First-principles data

Q: What does DFT (PBEsol) give for GaAl2P2As (I-4m2)?
A: The formation energy from the elements is -0.5 eV per atom.

Q: What does DFT (r2SCAN) give for TaMoN2 (P-6m2)?
A: The formation energy from the elements is -0.8 eV per atom.

Q: What does DFT (PBE) give for L10 NiCu (P4/mmm)?
A: The formation energy from the elements is 0.1 eV per atom.

Task: estimate the LAK result for Zr3TiN4 (Pm-3m) (remark: doubtful: it includes the strain energy of another functional's geometry).
Answer: formation energy from the elements -1.8 eV per atom

Q: What does MACE-MPA-0 (machine-learned potential) give for Li6BiSb (Pmmn) (2 + 2 superlattice)?
A: The formation energy from the elements is -0.6 eV per atom.

Q: What does DFT (PBEsol) give for CrB-type scandium monosilicide (Cmcm)?
A: The formation energy from the elements is -0.9 eV per atom.

Q: What does DFT (PBE) give for TaWMo2 (Fm-3m)?
A: The formation energy from the elements is -0.1 eV per atom.

Q: What does DFT (PBEsol) give for AuPd2In (P-3m1)?
A: The formation energy from the elements is -0.2 eV per atom.

Q: What does PBEsol+D3(BJ) give for magnesite (magnesium carbonate) (R-3c)?
A: The formation energy from the elements is -2.2 eV per atom.
As measured, it has a formation enthalpy of -1095.8 kJ/mol (298 K).

Task: estimate the DFT (PBE) result for Cs3RbPd2C4 (Cm) (remark: doubtful: it includes the strain energy of another functional's geometry).
Answer: formation energy from the elements 0.0 eV per atom

Q: What does r2SCAN+SOC give for Mo2ZrCN2 (P3m1)?
A: The formation energy from the elements is -0.6 eV per atom.

Q: What does DFT (PBEsol) give for LaPdPb2 (P4/mmm)?
A: The formation energy from the elements is -0.4 eV per atom.

Q: What does DFT (PBEsol) give for Co4GeSi3 (R3)?
A: The formation energy from the elements is -0.6 eV per atom.

Task: estimate the DFT (LDA) result for HfZr2C3 (I4/mmm).
Answer: formation energy from the elements -1.0 eV per atom

Task: estimate the DFT (PBEsol) result for VNbN2 (P-6m2).
Answer: formation energy from the elements -1.2 eV per atom

Q: What does SCAN give for ordered CaTe0.25S0.75 (Pm-3m)?
A: The formation energy from the elements is -2.2 eV per atom.